PBEsol+DMFT predicts that a neutral B vacancy in Ti2TaB6 (P-31m, #162) (supercell size: 27 atoms) has a largest long-lived d-shell local moment in the paramagnetic state of 0.044 Bohr magnetons and a largest instantaneous d-electron local moment of 1.555 Bohr magnetons.
PBEsol+DMFT gives Ni3Sn2Sb (Cmcm, #63) a largest long-lived d-shell local moment in the paramagnetic state of 0.052 Bohr magnetons, a largest instantaneous d-electron local moment of 0.969 Bohr magnetons and a m*/m_band of 1.226.
PBEsol+DMFT gives a neutral Ti interstitial in Ti6N2O (P-31m) (27-atom cell) a largest long-lived d-shell local moment in the paramagnetic state of 0.233 Bohr magnetons and a largest instantaneous d-electron local moment of 1.661 Bohr magnetons.
PBEsol+DMFT gives Nb incorporated on the Al sublattice in τ-MnAl (25% Nb substitution) a largest long-lived d-shell local moment in the paramagnetic state of 2.185 Bohr magnetons and a largest instantaneous d-electron local moment of 2.778 Bohr magnetons.